Calculated properties

compound & system & method & remark & quadrupole coupling C_Q of ¹¹⁵In [MHz] \\
\hline
InGaZnO$_{4}$ in the amorphous state & In atom (bonded to 5 O; 3.42 Å from the defect) at interstitial H (charge -1; as H on metal; nearest metals Zn at 1.7 Å, Ga at 1.8 Å, Zn at 2.7 Å, Ga at 2.9 Å and Zn at 3.0 Å) & LAK on r2SCAN geometries & such values missed their lab check, which had only other elements; a learned potential made the glass; usually not the lowest form at this charge & -157 \\